Simulation summary

formula; space group; case; method; result
TiPdNiGa; F-43m; -; r2SCAN meta-GGA; "elastic stiffness constant C44 69.07 GPa; Poisson's ratio (Hill) 0.416"
PtAu4; I4/m; +1.5% biaxial strain in the (100) plane, other dimensions held; HSE06 hybrid DFT; calculated VBM–CBM gap 0.00 eV